DFT results

1. ZrCo₂Si₂ in I4/mmm, #139: PBEsol single-crystal elastic constant C33 347.3 GPa, single-crystal elastic constant C44 123.5 GPa, Poisson's ratio (Voigt–Reuss–Hill average) 0.254, polycrystalline longitudinal sound velocity 7.303 km s⁻¹, polycrystalline transverse sound velocity 4.194 km s⁻¹, ΘD (elastic) 587.5 K
2. hexagonal diamond Si in P63/mmc: PBEsol single-crystal elastic constant C33 211.1 GPa, single-crystal elastic constant C44 47.32 GPa, Poisson's ratio (Voigt–Reuss–Hill average) 0.235, Vickers hardness HV from an empirical formula 9.127 GPa, polycrystalline longitudinal sound velocity 8.655 km s⁻¹, polycrystalline transverse sound velocity 5.093 km s⁻¹ [experiment: Si (Fd-3m): microindentation hardness 11.27 GPa, longitudinal speed of sound 9.04 km/s, transverse speed of sound 5.35 km/s (298 K, isotropic average from elastic moduli); Si (phase not stated): Poisson's ratio 0.22 (single crystal, listed for {111} silicon)]
3. MoVTaP₃ in P6̄, #174: PBEsol single-crystal elastic constant C33 441.0 GPa, single-crystal elastic constant C44 203.7 GPa, direction-averaged Drude plasma frequency 3.556 eV, Drude plasma frequency for light polarized in the basal plane 3.448 eV, c-axis Drude plasma frequency 3.761 eV, ρ × λ (directional average) 15.10 10⁻¹⁶ Ω m²
4. ScGaAlN3 in P3m1, on the lattice of ScInAlN3: LDA single-crystal elastic constant C33 418.2 GPa, single-crystal elastic constant C44 81.15 GPa, Poisson's ratio (Voigt–Reuss–Hill average) 0.242, polycrystalline longitudinal sound velocity 7.800 km s⁻¹, polycrystalline transverse sound velocity 4.550 km s⁻¹, ΘD (elastic) 688.6 K
5. InGaN2 in P-4m2: PBEsol single-crystal elastic constant C33 220.1 GPa, single-crystal elastic constant C44 105.0 GPa, Poisson's ratio (Voigt–Reuss–Hill average) 0.298, Vickers hardness HV from an empirical formula 11.16 GPa, polycrystalline longitudinal sound velocity 6.228 km s⁻¹, polycrystalline transverse sound velocity 3.340 km s⁻¹
6. GaBP2 in P3m1, +2% biaxial strain in the (0001) plane: PBEsol single-crystal elastic constant C33 292.0 GPa, single-crystal elastic constant C44 64.84 GPa, strain energy 9.155 meV per atom, average in-plane normal stress (+ tensile, − compressive) 4.835 GPa, Poisson's ratio (Voigt–Reuss–Hill average) 0.190, polycrystalline longitudinal sound velocity 7.378 km s⁻¹
7. AlBAs₂ in P4̄m2, #115: PBEsol single-crystal elastic constant C33 188.4 GPa, single-crystal elastic constant C44 72.85 GPa, Poisson's ratio (Voigt–Reuss–Hill average) 0.235, Vickers hardness HV from an empirical formula 9.348 GPa, polycrystalline longitudinal sound velocity 6.429 km s⁻¹, polycrystalline transverse sound velocity 3.786 km s⁻¹
8. LiIS₃ in P6₃, #173: PBEsol single-crystal elastic constant C33 28.05 GPa, single-crystal elastic constant C44 1.08 GPa, Poisson's ratio (Voigt–Reuss–Hill average) 0.324
9. Ta2WCN2 in P3m1: PBEsol single-crystal elastic constant C33 874.6 GPa, single-crystal elastic constant C44 264.3 GPa, direction-averaged Drude plasma frequency 1.596 eV, Drude plasma frequency for light polarized in the basal plane 1.789 eV, c-axis Drude plasma frequency 1.115 eV, ρ × λ (directional average) 64.35 10⁻¹⁶ Ω m²
10. ZrSiC₂ in P3m1, #156: PBEsol single-crystal elastic constant C33 224.4 GPa, single-crystal elastic constant C44 33.35 GPa, Poisson's ratio (Voigt–Reuss–Hill average) 0.356, polycrystalline longitudinal sound velocity 7.213 km s⁻¹, polycrystalline transverse sound velocity 3.415 km s⁻¹, ΘD (elastic) 484.8 K
11. HfCo₂Si₂ in I4/mmm, #139: PBEsol single-crystal elastic constant C33 356.7 GPa, single-crystal elastic constant C44 120.6 GPa, Poisson's ratio (Voigt–Reuss–Hill average) 0.266, polycrystalline longitudinal sound velocity 6.309 km s⁻¹, polycrystalline transverse sound velocity 3.561 km s⁻¹, ΘD (elastic) 502.0 K
12. cristobalite-type boron arsenate, biaxially strained by +1.5% in the (001) plane: PBEsol single-crystal elastic constant C33 97.32 GPa, single-crystal elastic constant C44 46.86 GPa, strain energy 0.891 meV per atom, average in-plane normal stress (+ tensile, − compressive) 0.975 GPa, Poisson's ratio (Voigt–Reuss–Hill average) 0.179, polycrystalline longitudinal sound velocity 5.440 km s⁻¹
13. RuIrNiAl3 in P4mm: PBEsol single-crystal elastic constant C33 370.6 GPa, single-crystal elastic constant C44 126.3 GPa, Poisson's ratio (Voigt–Reuss–Hill average) 0.262, polycrystalline longitudinal sound velocity 6.300 km s⁻¹, polycrystalline transverse sound velocity 3.580 km s⁻¹, ΘD (elastic) 506.7 K
14. Ta2Mo2CN in I-4m2: r²SCAN single-crystal elastic constant C33 450.5 GPa, single-crystal elastic constant C44 135.0 GPa, direction-averaged Drude plasma frequency 4.448 eV, Drude plasma frequency for light polarized in the basal plane 4.391 eV, c-axis Drude plasma frequency 4.561 eV, ρ × λ (directional average) 12.00 10⁻¹⁶ Ω m²
15. AlScN₂ in P4̄m2, #115, biaxially strained by -1% in the (001) plane: PBEsol single-crystal elastic constant C33 248.7 GPa, single-crystal elastic constant C44 64.80 GPa, strain energy 1.515 meV per atom, average in-plane normal stress (+ tensile, − compressive) -1.918 GPa, Poisson's ratio (Voigt–Reuss–Hill average) 0.357, polycrystalline longitudinal sound velocity 8.537 km s⁻¹
16. TaNbC₂ in P4/nmm, #129: r²SCAN single-crystal elastic constant C33 708.8 GPa, single-crystal elastic constant C44 183.6 GPa, Poisson's ratio (Voigt–Reuss–Hill average) 0.226, polycrystalline longitudinal sound velocity 7.464 km s⁻¹, polycrystalline transverse sound velocity 4.439 km s⁻¹, ΘD (elastic) 654.4 K
17. Ti3W3Al2 in R32: PBEsol single-crystal elastic constant C33 277.3 GPa, single-crystal elastic constant C44 79.07 GPa, Poisson's ratio (Voigt–Reuss–Hill average) 0.332, polycrystalline longitudinal sound velocity 5.234 km s⁻¹, polycrystalline transverse sound velocity 2.627 km s⁻¹, ΘD (elastic) 352.1 K
18. AlB2-type lutetium diboride: PBEsol single-crystal elastic constant C33 361.3 GPa, single-crystal elastic constant C44 189.6 GPa, Poisson's ratio (Voigt–Reuss–Hill average) 0.132, polycrystalline longitudinal sound velocity 6.590 km s⁻¹, polycrystalline transverse sound velocity 4.293 km s⁻¹, ΘD (elastic) 631.7 K
19. Sc₂InN₃ in P3m1, #156: PBEsol single-crystal elastic constant C33 230.8 GPa, single-crystal elastic constant C44 37.36 GPa, Poisson's ratio (Voigt–Reuss–Hill average) 0.356, polycrystalline longitudinal sound velocity 6.634 km s⁻¹, polycrystalline transverse sound velocity 3.135 km s⁻¹, ΘD (elastic) 429.4 K
20. 3R-tungsten disulphide in R3m, #160: rev-vdW-DF2 single-crystal elastic constant C33 47.36 GPa, single-crystal elastic constant C44 16.82 GPa, Poisson's ratio (Voigt–Reuss–Hill average) 0.213
21. AlB2-type vanadium diboride: PBEsol single-crystal elastic constant C33 517.7 GPa, single-crystal elastic constant C44 244.3 GPa, highest Γ-point phonon frequency of the simulation cell 954.6 cm^-1, Poisson's ratio (Voigt–Reuss–Hill average) 0.165, polycrystalline longitudinal sound velocity 11.10 km s⁻¹, polycrystalline transverse sound velocity 7.026 km s⁻¹
22. 2H-aluminium nitride, at a pressure of 15 GPa: PBEsol single-crystal elastic constant C33 390.7 GPa, single-crystal elastic constant C44 115.1 GPa, Poisson's ratio (Voigt–Reuss–Hill average) 0.300, polycrystalline longitudinal sound velocity 10.95 km s⁻¹, polycrystalline transverse sound velocity 5.851 km s⁻¹, ΘD (elastic) 909.4 K [experiment: AlN (P63mc) at ambient pressure: Poisson's ratio 0.238 (ceramic, hot pressed, 2 um grains, 1% voids), longitudinal speed of sound 10400 m/s (single crystal, thickness extensional mode), transverse speed of sound 6.27 km/s (ceramic, density 3.23 g/cm3); AlN (wurtzite, P63mc) at ambient pressure: C33 390 GPa (300 K), C44 125 GPa (298 K), Debye temperature 950 K (0 K, calorimetric)]
23. ScAl2N3 in I-4m2: PBEsol single-crystal elastic constant C33 244.3 GPa, single-crystal elastic constant C44 77.32 GPa, Poisson's ratio (Voigt–Reuss–Hill average) 0.329, polycrystalline longitudinal sound velocity 9.015 km s⁻¹, polycrystalline transverse sound velocity 4.548 km s⁻¹, ΘD (elastic) 669.2 K
24. VW₂N₃ in P6̄m2, #187: r²SCAN single-crystal elastic constant C33 795.4 GPa, single-crystal elastic constant C44 170.1 GPa, Poisson's ratio (Voigt–Reuss–Hill average) 0.260, polycrystalline longitudinal sound velocity 7.106 km s⁻¹, polycrystalline transverse sound velocity 4.049 km s⁻¹, ΘD (elastic) 629.0 K
25. 2H delafossite silver aluminum oxide: PBEsol single-crystal elastic constant C33 499.0 GPa, single-crystal elastic constant C44 20.10 GPa, Poisson's ratio (Voigt–Reuss–Hill average) 0.333
26. LN in P6₃, #173: PBEsol single-crystal elastic constant C33 261.1 GPa, single-crystal elastic constant C44 95.93 GPa, Poisson's ratio (Voigt–Reuss–Hill average) 0.237, polycrystalline longitudinal sound velocity 7.263 km s⁻¹, polycrystalline transverse sound velocity 4.266 km s⁻¹, ΘD (elastic) 656.4 K [experiment: LiNbO3 (R3c): Poisson's ratio 0.25, longitudinal speed of sound 7.4 km/s, transverse speed of sound 3600 m/s, or 3.6 km/s (single crystal, quasi-shear wave, about 5 deg from Z axis in Y-Z plane), Debye temperature 503 K (diffraction, niobium-rich crystal, X-ray Debye-Waller factor)]
27. MoTi₂CN₂ in I4/mmm, #139: r²SCAN single-crystal elastic constant C33 601.9 GPa, single-crystal elastic constant C44 146.5 GPa, direction-averaged Drude plasma frequency 6.376 eV, Drude plasma frequency for light polarized in the basal plane 7.647 eV, c-axis Drude plasma frequency 2.231 eV, ρ × λ (directional average) 7.898 10⁻¹⁶ Ω m²
28. Ge₂STe in R3m, #160, biaxially strained by +1% in the (0001) plane: rev-vdW-DF2 single-crystal elastic constant C33 41.28 GPa, single-crystal elastic constant C44 19.11 GPa, Poisson's ratio (Voigt–Reuss–Hill average) 0.329
29. Ga₃Pt₂ in P3̄m1, #164: PBEsol single-crystal elastic constant C33 234.4 GPa, single-crystal elastic constant C44 49.17 GPa, Poisson's ratio (Voigt–Reuss–Hill average) 0.366, polycrystalline longitudinal sound velocity 4.170 km s⁻¹, polycrystalline transverse sound velocity 1.915 km s⁻¹, ΘD (elastic) 253.5 K
30. Ca2ZnN2 in I4/mmm: PBEsol single-crystal elastic constant C33 239.2 GPa, single-crystal elastic constant C44 28.66 GPa, Poisson's ratio (Voigt–Reuss–Hill average) 0.269, polycrystalline longitudinal sound velocity 6.425 km s⁻¹, polycrystalline transverse sound velocity 3.610 km s⁻¹, ΘD (elastic) 478.5 K
31. VNb2CN2 in P-6m2: r²SCAN single-crystal elastic constant C33 825.8 GPa, single-crystal elastic constant C44 159.6 GPa, direction-averaged Drude plasma frequency 3.749 eV, Drude plasma frequency for light polarized in the basal plane 4.448 eV, ρ × λ (directional average) 14.91 10⁻¹⁶ Ω m², product of resistivity and electron mean free path in the ab plane 10.71 10⁻¹⁶ Ω m²
32. MgGeN2 in P3m1: PBEsol single-crystal elastic constant C33 275.2 GPa, single-crystal elastic constant C44 53.99 GPa, Poisson's ratio (Voigt–Reuss–Hill average) 0.279, polycrystalline longitudinal sound velocity 7.310 km s⁻¹, polycrystalline transverse sound velocity 4.049 km s⁻¹, ΘD (elastic) 586.8 K